Calculated properties

crystal, system, functional, length of its O-Ti bond to the surface (before the kick) [Å], Bader charge of the kicked O (before the kick) [e], mean Bader charge of the Ti bonded to it (before the kick) [e]
"TiN(100) with 2 O substituted for each N at 2.8 per nm², from the bare surface", "recoil ejection of O from the surface, outermost O atom with 1 O-Ti bond to the surface, recoil along the outward surface normal, 0.71 nm² cell, 0 K", r2SCAN, 1.64, -0.89, 1.99